Computed values

amorphous InGaZnO4 quenched at 3 K/ps, Zn atom (with a share of the trapped electrons; neighbours O at 1.93, 2.05 and 2.20 Å; nearest metal Ga at 2.39 Å; 4.01 Å from the defect) at interstitial H (charge -1; as a hydroxyl; nearest metals Ga at 2.4 Å, Zn at 2.5 Å, Zn at 2.6 Å, In at 2.7 Å and In at 2.8 Å) by r2SCAN ΔSCF (remark: not checked against measurements; a learned potential made the glass; metals trap two of the electrons, and in HSE06 such forms are almost never as stable as charge +1; includes a lasting rearrangement of the glass; without the cell's charged background, about 0.2 eV higher per unit of positive charge) => Zn 2p core-level binding energy shift relative to the Zn average in the defect-free film 0.12 eV